Simulation summary

1. KRuO3 [#14], (0 1 0) surface, 8.2 Å film: PBEsol electron affinity 4.07 eV
2. Ca3InN3 [#63], (0 0 1) surface, 12.5 Å film: TM electron affinity 3.26 eV
3. Pb3S2Te [#15], (0 1 0) surface, 13.0 Å film: BLYP electron affinity 3.55 eV
4. Pb3S2Se [#71], (0 0 1) surface, 12.7 Å film: HISS electron affinity 3.19 eV